DFT results

At the GGA-PBEsol level, the Cu3InO2 (100) surface (space group P2, No. 3) (9.1 Å slab) shows a work function of 3.97 eV.
At the GGA-PBE level, the MnCrTe2 (11-20) surface (space group R3m, No. 160) (6.6 Å slab) shows a work function of 4.71 eV.